{"compound": "fluorine incorporated in place of oxygen in an amorphous oxide of In, Ga and Zn in the atomic ratio 3:1:2", "system": "at an O site originally bonded to Zn at 1.93 Å, Zn at 1.94 Å, In at 2.05 Å, Fermi level at the conduction band minimum, against ½F2 and ½O2", "method": "DFT (r2SCAN)", "remark": "a learned potential made the glass; not checked against measurements; one site in one model", "E_f (q = +1) [eV]": -1.18}
{"compound": "one Cl atom replacing one O atom in amorphous In-Ga oxide (In:Ga atomic ratio 1:2)", "system": "at an O site originally bonded to Ga at 1.94 Å, Ga at 1.97 Å, In at 2.19 Å, Fermi level at the conduction band minimum, against ½Cl2 and ½O2", "method": "DFT (r2SCAN)", "remark": "a learned potential made the glass; not checked against measurements; one site in one model", "E_f (q = +1) [eV]": 1.04}
{"compound": "interstitial O2 molecule in a-InGaZnO of composition In:Ga:Zn = 2:3:1", "system": "mean over sites beside voids, Fermi level at the conduction band minimum, against O2 gas", "method": "hybrid DFT (HSE06)", "remark": "a learned potential made the glass; not checked against measurements, and a related check on crystals missed; without dispersion", "E_f (q = 0) [eV]": 1.04, "E_f (q = -1) [eV]": 0.47, "E_f (q = -2) [eV]": -0.25}
{"compound": "an interstitial N2 molecule in amorphous In-Ga-Zn oxide (In:Ga:Zn = 3:1:1)", "system": "at a site beside a void where it rests at charge 0 as an N2 molecule, with N bonded to no metal, and N bonded to no metal, Fermi level at the conduction band minimum, against N2 gas", "method": "DFT (r2SCAN)", "remark": "a learned potential made the glass; not checked against measurements; without dispersion; one site in one model", "E_f (q = 0) [eV]": 0.10}
{"compound": "atomic H adsorbed on Ir(111) precovered with 3.9 NH per nm²", "system": "1.03 nm² cell", "method": "r²SCAN+rVV10//rev-vdW-DF2", "remark": "the same calculation in rev-vdW-DF2 missed its lab check on clean surfaces; the layer has a lower arrangement that the search missed; the search may have missed a lower arrangement of the layer", "H2(g)-referenced formation energy [eV]": -0.53, "adsorption energy relative to that on the clean surface (positive = destabilized) [eV]": 0.09}
{"compound": "fluorine incorporated in place of oxygen in an amorphous oxide of In, Ga and Zn in the atomic ratio 1:2:1", "system": "mean over 3 sites with 1 In + 1 Ga around the defect's anion, Fermi level at the conduction band minimum, against ½F2 and ½O2", "method": "hybrid DFT (HSE06)", "remark": "a learned potential made the glass; not checked against measurements; some of its traps are shallow in r2SCAN, and may ionise in a larger cell", "E_f (q = -1) [eV]": 0.23}
{"compound": "O atom adsorbed on the Si/Ti-terminated (0001) surface of Ti5Si3", "method": "r²SCAN+rVV10//rev-vdW-DF2", "remark": "the same calculation in rev-vdW-DF2 missed its lab check; run without spin, with rev-vdW-DF2's change with spin added; the program warned about an electronic state; an adsorbed atom has sunk below the surface", "formation energy (reference species: H2O(g), H2(g)) [eV]": -3.56}
{"compound": "CCHCHCCCO adsorbed on Rh(211)", "method": "RPBE//rev-vdW-DF2", "remark": "the same calculation in rev-vdW-DF2 missed its lab check", "ΔE_f (vs. CH4(g), H2O(g), H2(g)) [eV]": 9.28}
{"compound": "cyclo[CH(SiH2)CHCHCHCH] adsorbed on Ni/Si-terminated NiSi(010) (axes b < a < c)", "method": "RPBE//rev-vdW-DF2", "remark": "the same calculation in rev-vdW-DF2 missed its lab check", "ΔE_f (vs. SiH4(g), CH4(g), H2(g)) [eV]": 5.55}
{"compound": "surface-bound CH3CH2CH2 on silicon-terminated C54-TiSi2(111)", "method": "r²SCAN+rVV10//rev-vdW-DF2", "remark": "the same calculation in rev-vdW-DF2 missed its lab check", "formation energy (reference species: CH4(g), H2(g)) [eV]": 1.58}
{"compound": "OSiO* on Si-terminated CoSi2(111)", "method": "RPBE//rev-vdW-DF2", "remark": "the same calculation in rev-vdW-DF2 missed its lab check", "ΔE_f (vs. H2O(g), SiH4(g), H2(g)) [eV]": -1.57}
{"compound": "adsorbed C2H5 on Al-terminated θ-CuAl2(001)", "method": "rev-vdW-DF2", "remark": "this method missed its lab check", "formation energy (reference species: CH4(g), H2(g)) [eV]": 0.85}
{"compound": "F_i in a-Ga-Zn-O (Ga:Zn = 1:1)", "system": "at a site where it rests at charge -1 as a fluoride ion, with F bonded to Ga at 1.88 Å, Zn at 2.15 Å, Fermi level at the conduction band minimum, against ½F2", "method": "DFT (r2SCAN)", "remark": "a learned potential made the glass; not checked against measurements; one site in one model", "E_f (q = -1) [eV]": -3.78}
{"compound": "V_O near the a-HfO2/a-InGaZnO4 interface", "system": "0.0 Å into the amorphous HfO2 from interface 1, at a site bonded to 2 Hf + 1 In + 1 Zn, Fermi level at the VBM of amorphous InGaZnO4, against O2 molecules", "method": "hybrid DFT (HSE06)", "remark": "one site in one model; includes a wider rearrangement of the stack; not converged with the cell's size; not checked against measurements", "E_f (q = +1) [eV]": 0.57}
{"compound": "Ti(CH3C(CH2)CH3)F3 adsorbed on Al-terminated γ-TiAl(110)", "method": "rev-vdW-DF2", "remark": "this method missed its lab check", "E_form using solid Ti and CH4, HF and H2 gases as references [eV]": -3.41}
{"compound": "CH3CH* on Si-terminated TaSi2(10-12)", "method": "rev-vdW-DF2", "remark": "this method missed its lab check", "formation energy (reference species: CH4(g), H2(g)) [eV]": 1.19}
{"compound": "Ti(N(CH3)2)Cl adsorbed on Al-terminated Al3Ti(110)", "method": "optB88-vdW//rev-vdW-DF2", "remark": "the same calculation in rev-vdW-DF2 missed its lab check; the program warned about an electronic state", "formation energy E_f with respect to solid titanium and gaseous CH4, NH3, HCl and H2 [eV]": -1.39}
{"compound": "AlH(Me-amd) adsorbed on Ru(0001)", "system": "Me-amd: N,N'-dimethylacetamidinate", "method": "RPBE//rev-vdW-DF2", "remark": "the same calculation in rev-vdW-DF2 missed its lab check", "E_form using solid Al and CH4, NH3 and H2 gases as references [eV]": 2.81}
{"compound": "hydrogen interstitial defect in amorphous In-Ga-Zn oxide of metal composition In:Ga:Zn = 1:3:6", "system": "mean over sites, Fermi level at the conduction band minimum, against ½H2", "method": "HISS", "remark": "a learned potential made the glass; not checked against measurements; some of its traps are shallow in r2SCAN, and may ionise in a larger cell", "E_f (q = -1) [eV]": 0.10}
{"compound": "CHCCHCC adsorbed on the Al/Ir-terminated IrAl(110) surface", "method": "RPBE//rev-vdW-DF2", "remark": "the same calculation in rev-vdW-DF2 missed its lab check", "formation energy (reference species: CH4(g), H2(g)) [eV]": 8.54}
{"compound": "Cl_i in a-In-Ga-O (In:Ga = 1:5)", "system": "at a site where it rests at charge -1 as a chloride ion, with Cl bonded to Ga at 2.38 Å, Ga at 2.56 Å, Fermi level at the conduction band minimum, against ½Cl2", "method": "DD-PBE0", "remark": "a learned potential made the glass; not checked against measurements; one site in one model; includes a lasting rearrangement of the glass", "E_f (q = -1) [eV]": -1.29}
{"compound": "V_O near the Si4O5N2/Si(001) interface", "system": "0.4 Å into the amorphous Si4O5N2 from interface 2, at a site bonded to 2 Si, Fermi level at the VBM of Si, against O2 molecules", "method": "HISS", "remark": "one site in one model; not checked against measurements", "E_f (q = 0) [eV]": 5.32}
{"compound": "CH2CHCHC adsorbed on Ru/Si-terminated CsCl-type RuSi(110)", "method": "rev-vdW-DF2", "remark": "this method missed its lab check", "formation energy (reference species: CH4(g), H2(g)) [eV]": 4.42}
{"compound": "Ti(CH3C(CH3)O)* on N/Ti-terminated TiN(100)", "method": "rev-vdW-DF2", "remark": "this method missed its lab check", "E_form using solid Ti and CH4, H2O and H2 gases as references [eV]": 2.46}
{"compound": "Si-terminated NiSi2(111) slab with adsorbed cyclo[C(CH2CH3)(SiH2)CHCHCHCH]", "method": "rev-vdW-DF2", "remark": "this method missed its lab check", "ΔE_f (vs. CH4(g), SiH4(g), H2(g)) [eV]": 5.89}
{"compound": "MoI2 adsorbed on Mo(110) precovered with 6.2 O per nm²", "system": "1.12 nm² cell", "method": "rev-vdW-DF2", "remark": "this method missed its lab check on clean surfaces; the layer rearranges into a higher form than its reference, and a lower one may exist", "formation energy, ΔE_form, using solid Mo, HI gas and H2 gas as references [eV]": -2.80}
{"compound": "SiH3SiH* on Si-terminated Mo3Si(110)", "method": "optB88-vdW//rev-vdW-DF2", "remark": "the same calculation in rev-vdW-DF2 missed its lab check; an adsorbate has partly split", "formation energy (reference species: SiH4(g), H2(g)) [eV]": -1.50}
{"compound": "F on O's site in amorphous In-Ga-Zn oxide (In:Ga:Zn = 4:2:3)", "system": "at an O site originally bonded to Ga at 1.80 Å, Zn at 1.89 Å, In at 2.14 Å, Fermi level at the conduction band minimum, against ½F2 and ½O2", "method": "HISS", "remark": "a learned potential made the glass; not checked against measurements; one site in one model", "E_f (q = +1) [eV]": -0.24}
{"compound": "one F atom replacing one O atom in amorphous In-Zn oxide (In:Zn atomic ratio 5:1)", "system": "at an O site originally bonded to In at 2.08 Å, In at 2.13 Å, In at 2.17 Å, In at 2.27 Å, Fermi level at the conduction band minimum, against ½F2 and ½O2", "method": "DD-PBE0", "remark": "a learned potential made the glass; not checked against measurements; one site in one model; includes a lasting rearrangement of the glass", "E_f (q = +1) [eV]": -1.25}
{"compound": "O_i in low-density a-InGaZnO4 (ρ = 5.24 g/cm³)", "system": "at a site where it rests at charge 0 as a peroxide ion, with O bonded to In at 2.18 Å, In at 2.21 Å, and O bonded to Ga at 1.96 Å, In at 2.22 Å, Fermi level at the conduction band minimum, against ½O2", "method": "DD-PBE0", "remark": "a learned potential made the glass; not checked against measurements, and a related check on crystals missed; a single hole may be bound too weakly; one site in one model; a lower form of another sort isn't counted", "E_f (q = -1) [eV]": -0.62}
{"compound": "SiH2F adsorbed on the Co/Si-terminated CoSi(100) surface", "method": "RPBE//rev-vdW-DF2", "remark": "the same calculation in rev-vdW-DF2 missed its lab check", "ΔE_f (vs. HF(g), SiH4(g), H2(g)) [eV]": -1.73}
{"compound": "W((CH3)3CN)2(N(CH3)2) adsorbed on W(110)", "method": "r²SCAN+rVV10//rev-vdW-DF2", "remark": "the same calculation in rev-vdW-DF2 missed its lab check", "E_form using solid W and CH4, NH3 and H2 gases as references [eV]": 4.73}